Crystal & Space group & Functional & Remark & Volume [Å³/atom] \\
\hline
CuAlCo$_{5}$ & No. 107 & EAM (force field) & doubtful: it relaxed to a cell whose proportions differ from the given one's by over 8% & 11.9 \\